monoclinic HfO2 (P2_1/c), Zr substituting for Hf adjacent to a H interstitial, charge 0, spin 1/2, about C1 symmetry, nucleus: Hf with 7 O at 2.04 to 2.26 Å, 5.67 Å from the atom with the most spin
functional: PBEsol on HSE06 geometries
remark: this charge is never the stable one
Voronoi spin population of the atom: 0.007 electrons

HfZrO4 (Pc), Co on Hf's site, polar orthorhombic phase, Hf and Zr in alternate (001) planes, charge 0, spin 5/2, about C1 symmetry, nucleus: Hf with 7 O at 2.01 to 2.35 Å, 3.97 Å from the atom with the most spin
functional: DD-PBE0 on HSE06 geometries
remark: a lower, rearranged state exists
Voronoi spin population of the atom: -0.008 electrons

diamond cubic Si (Fd-3m), substitutional Au adjacent to substitutional Bi, charge -1, spin 1/2, about C1 symmetry, nucleus: Si with 3 Si at 2.32 Å and 1 Au at 2.35 Å, 4.13 Å from the atom with the most spin
functional: DD-PBE0 on HSE06 geometries
Voronoi spin population of the atom: 0.016 electrons

4H-CSi, Be substituting for Si adjacent to Be substituting for Si, 4H polytype, charge -1, spin 1/2, on the hexagonal site of Si and the hexagonal site of Si, about C1 symmetry, nucleus: Si with 4 C at 1.86 to 1.90 Å, 1.86 Å from the atom with the most spin
functional: DD-PBE0 on HSE06 geometries
Voronoi spin population of the atom: 0.005 electrons

alpha-Al2O3 (R-3c), C on O's site next to Si on Al's site, charge 0, spin 1/2, about C1 symmetry, nucleus: Si with 5 O at 1.79 to 1.99 Å and 1 C at 1.80 Å, part of the defect, 1.8 Å from the atom with the most spin
functional: HSE06
Voronoi spin population of the atom: 0.012 electrons
PAW-sphere s spin population of the atom: -0.005 electrons
Np↑ − Np↓ in the atom's PAW sphere: -0.003 electrons
integrated d spin density inside the atomic PAW sphere: 0.007 electrons

cubic O3Y2 (Ia-3), Si substituting for Y, charge +2, spin 1/2, on the Y site with 6 O at a mean 2.28 Å, about C1 symmetry, nucleus: Y with 6 O at 2.19 to 2.43 Å, 2.31 Å from the atom with the most spin
functional: PBEsol on HSE06 geometries
Voronoi spin population of the atom: -0.005 electrons

wurtzite GaN (P6_3mc), Cd substituting for Ga adjacent to a native Ga interstitial, charge +1, spin 1/2, about Cs symmetry, nucleus: Cd with 3 N at 2.05 to 2.21 Å and 1 Ga at 2.43 Å, part of the defect, 2.43 Å from the atom with the most spin
functional: PBEsol on HSE06 geometries
remark: this charge is never the stable one
Voronoi spin population of the atom: 0.021 electrons

HfSiO4 (I41/amd), N on O's site next to Y on Hf's site, charge 0, spin 1, about Cs symmetry, nucleus: O with 1 Si at 1.60 Å and 2 Hf at 2.12 to 2.27 Å, 2.7 Å from the atom with the most spin, mean of 2 alike
functional: r2SCAN on HSE06 geometries
Voronoi spin population of the atom: 0.038 electrons